Computed values

rhombohedral YGaB₂O₆ (R3̄), temperature: 300, grain: 20, mass of: Ga, mass: 27.0 / Boltzmann equation in r2SCAN, with Ga's mass set to 27 / share of the lattice thermal conductivity that is tunnelling between modes at 300 K by the Boltzmann equation in r2SCAN, with one element's mass changed 3.58 % / share of the heat-carrying phonons' scattering that is by four-phonon collisions at 300 K by the Boltzmann equation in r2SCAN, with one element's mass changed 3.8 % / free path beyond which half of the heat is carried at 300 K by the Boltzmann equation in r2SCAN, with one element's mass changed 44.7 nm / lattice thermal conductivity along a at 300 K by the Boltzmann equation in r2SCAN, with one element's mass changed 10.87 W/(m K) / lattice thermal conductivity along b at 300 K by the Boltzmann equation in r2SCAN, with one element's mass changed 10.87 W/(m K) / lattice thermal conductivity along c at 300 K by the Boltzmann equation in r2SCAN, with one element's mass changed 9.45 W/(m K)